First-principles data

Crystal	Symmetry	Case	Method	Lattice thermal conductivity (a) [W/(m K)]	Lattice thermal conductivity (b) [W/(m K)]	Lattice thermal conductivity (c) [W/(m K)]
InGa2Sb3	Cc, No. 9	T/K = 600	r2SCAN+rVV10	6.2	5.6	5.9
CuMg(SO4)2	P2_1/c, No. 14	T/K = 300	r2SCAN meta-GGA	4.0	4.7	4.7